First-principles data

formula; space group; case; method; remark; result
rutile TiO₂; -; Os_Ti defect, spin-polarized, total moment 0 μB at charge state +4 and 1 μB at charge state +3; r²SCAN; "an unsure charge correction; depends on the cell's size; such barriers missed their lab check, and real ones can be far lower"; Marcus capture barrier (electron capture at charge +4) 0.53 eV
SiH₃SiH₂SiH₂ adsorbed on the Ru/Si-terminated (110) facet of RuSi with CsCl-type structure at an Cl precoverage of 7.2 per nm²; -; simulation cell of 0.97 nm² in the surface plane; rev-vdW-DF2; "this method missed its lab check on clean surfaces; the surface itself rearranges; the layer rearranges into a higher form than its reference, and a lower one may exist"; formation energy (against SiH4(g) and H2(g)) -1.06 eV
a single Ge adatom on Al(111); -; -; r2SCAN+rVV10; not checked against measurements; adsorption energy from the free atom (negative if bound) -3.816 eV
gaseous cyclohexanone; -; -; G0W0@ωB97X-D3(BJ)//ωB97X-D3(BJ); -; "binding energy of occupied level 13 (counted from the highest, with levels of like energy grouped) 18.0 eV; binding energy of occupied level 14 (counted from the highest, with levels of like energy grouped) 19.8 eV"
Mo_Al at the Σ5(210)[001] STGB in RuAl (CsCl structure); -; solute concentration per unit boundary area: 2.51 nm⁻²; PBEsol + Landauer transport; "the same calculation in r2SCAN missed its lab check on pure metals' clean boundaries; the solute hardly binds there; the solute's site lies off the boundary plane; may not be converged"; "specific resistance added to the clean boundary's 0.34 fΩ m²; specific resistance 2.04 fΩ m²; mean electron reflection probability 73.2 %; Landauer conductance per area 0.3587 ×10¹⁵ S/m²"
conversion of Mo(NH)F₄* and H* to Mo(NH)F₃* and HF* on the mixed Mo–N termination of β-Mo₂N(001); -; -; harmonic transition-state theory on rev-vdW-DF2; "this method missed its lab check on barriers; only an estimate, as no saddle converged"; "log10 of the forward rate constant in s⁻¹ (200 °C, per site at unit coverages) -7.6; log10 of the forward rate constant in s⁻¹ (300 °C, per site at unit coverages) -3.9; log10 of the forward rate constant in s⁻¹ (400 °C, per site at unit coverages) -1.2"
polar orthorhombic (Pca21) ZrO2 with Al on 3.12% of the cation sites and H on 1.56% of the anion sites; -; stress-free, one quasi-random Zr31AlO63H cell; r2SCAN+rVV10; -; "volume per cation site 33.66 Å³; mean polar displacement of the anions from their fluorite sites 0.274 Å"
V_O + N near the Al₂O₃/Ge(001) interface; -; d = 0.4 Å from interface 1 (upper Ge(001)/a-Al₂O₃ interface) into amorphous Al₂O₃; HSE; "one site in one model; shallow levels aren't counted"; "stable charge with the Fermi level at the VBM of Ge 0.00 e; stable charge with the Fermi level at the CBM of Ge -1 e"
an Al vacancy near the interface of SiO2 on the polar faces of Al0.25Ga0.75N; -; 3.9 Å into the Al0.25Ga0.75N from interface 2, the N face, (000-1), of Al0.25Ga0.75N against SiO2, at a site bonded to 4 N; TASK; "one site in one model; a metastable level in HSE06; the defect moves or rebonds away from this site; not converged with the cell's size; the same calculation in HSE06 missed its lab check"; transition level above valence band of Al0.25Ga0.75N (+3/+2) 0.74 eV
HfN; No. 225; Be diffusing by the vacancy mechanism, occupying the Hf lattice site, associated with a missing Hf atom; r²SCAN; not checked against measurements; solute-vacancy binding energy (positive if they attract) 0.34 eV
TaC; No. 225; freestanding nanowire (growth direction [110], diameter 0.42 nm), 4-atom Ta₂C₂ repeat unit; PBEsol on rescaled r2SCAN geometries; -; density of states at the Fermi level (broadened, with the Fermi level inside its gap) 0.360 states/(eV atom)
α-Al2O3; R-3c; Si on Al's site next to interstitial O, charge -1, C1 symmetry, local vibrational mode: the 2nd highest of 2, mostly of atoms other than the defect's Si and O; r²SCAN; its lab check passed, but had no case like this; "harmonic wavenumber 951 cm-1; harmonic wavenumber (80-site cell, one k-point) 968 cm-1; harmonic wavenumber (³⁰Si in place of ²⁸Si at the defect's Si) 950 cm-1; harmonic wavenumber (¹⁸O in place of ¹⁶O at a nearby O) 927 cm-1"